We ran MACE-MPA-0 (machine-learned potential) on a neutral Ge vacancy (site 2 of 3) in Si3Ge3N8 in Pm (28-atom cell, from the pure elements) and found that its formation energy is 9.00 eV.